DFT results

ordered BCl1.5I1.5 (P-6, hexagonal), at 0.5 gigapascals by HSE06+D3 => cell volume per atom 35.0 A^3/atom
ordered Mo0.5W0.5RuNi2Si5 (C2, monoclinic) by DFT (r2SCAN) => cell volume per atom 14.2 A^3/atom
Pt2Ni7 (P-31m, trigonal) by DFT (PBEsol) => cell volume per atom 11.6 A^3/atom
Ge3SnC4 (Pm) by DFT (r2SCAN) => cell volume per atom 14.2 A^3/atom
BaCa3S4 (Cmmm) by DFT (PBEsol) => cell volume per atom 24.8 A^3/atom
WOs3 (Pmmn) by DFT (PBEsol) => cell volume per atom 14.3 A^3/atom
Cu2ThSb2 (P-3m1, trigonal), +0.75% isotropic strain within the (0001) plane by DFT (r2SCAN) => cell volume per atom 23.8 A^3/atom
Al2HgCu2S5 (Cm, monoclinic), ordered, space group Cm, 53% unlike pairs by DFT (PBEsol) => cell volume per atom 19.5 A^3/atom
AgKCl3 (R-3c, rhombohedral), R-3c before relaxation by DFT (r2SCAN) => cell volume per atom 25.6 A^3/atom
ordered Sc0.25In0.25Ga0.5N (P4/mmm, tetragonal) by SCAN+rVV10 => cell volume per atom 10.8 A^3/atom
InNiMg5 (P4/mmm, tetragonal) by DFT (r2SCAN) => cell volume per atom 20.3 A^3/atom
ZnRu5Hf4 (P4/mmm, tetragonal) by vdW-DF3-opt1 => cell volume per atom 15.9 A^3/atom
tetradymite-type Bi2Te2Se (R-3m), +3% uniaxial strain along [11-20] by PET-MAD-S 1.6+D3(BJ) (machine-learned potential) => cell volume per atom 32.9 A^3/atom
ordered BaS0.5Te0.5 (P4/nmm, tetragonal) by PBEsol+D3(BJ) => cell volume per atom 39.2 A^3/atom
Mg4BeS5 (R3m, rhombohedral) by DFT (PBEsol) => cell volume per atom 20.8 A^3/atom
Ge4Sb2Te7 (R-3m) by rev-vdW-DF2 => cell volume per atom 29.1 A^3/atom